{"formula": "W2GaC", "sg": "P63/mmc", "case": "at 6 GPa", "xc": "WC", "calculated band gap [eV]": 0.00}
{"formula": "TaNiSi", "sg": "P-62m", "xc": "hybrid DFT (HSE06)", "calculated band gap [eV]": 0.00}